First-principles data

crystal & symmetry & case & theory & (ρλ)_ab [10⁻¹⁶ Ω m²] & c-axis resistivity–mean free path product [10⁻¹⁶ Ω m²] & strain energy per atom [meV/atom] & tension-positive uniaxial stress [GPa] \\
\hline
Nb & Im-3m & +0.75% uniaxial strain along [001] & BLYP & 3.991 & 4.026 & 0.332 & 0.941 \\